Simulation summary

Zr3Ru2OsB3 (211) (Pmma) was studied in r²SCAN, where its surface energy equals 2.68 J/m2.
Within r²SCAN+rVV10, LiAg7Hg3Sn4TcTe8Se8 (1-11) (P1) is found to have a surface energy of 0.40 J/m2.
NaTaN2 (0001) (R-3m) was studied in r²SCAN, where its surface energy equals 1.17 J/m2.
Within r²SCAN, Zr2VAl3 (112) (Cmcm) is found to have a surface energy of 2.03 J/m2.
chromium diboride (11-23) (R-3m) was studied in r²SCAN, where its surface energy equals 2.49 J/m2.
Within r²SCAN, Ba3TiO5 (201) (P4/ncc) (remark: perhaps lowered by a distortion) is found to have a surface energy of 0.75 J/m2.
Within r²SCAN+rVV10, Zn4Be12Se15 (211) (I-43m) is found to have a surface energy of 0.95 J/m2.
Within r²SCAN, Ir8ZnGa5As (001) (P4mm) is found to have a surface energy of 1.56 J/m2.